formula & case & theory & shortest bond from adsorbate N to surface Ir [Å] & N-H bond length within the adsorbate [Å] & N-N bond length within the adsorbate [Å] \\
\hline
NH$_{2}$NH adsorbed on Ir(111) precovered with 2.5 Me-amd per nm² & 1.61 nm² cell, Me-amd: N,N'-dimethylacetamidinate & rev-vdW-DF2 & 2.11 & 1.03 & 1.45 \\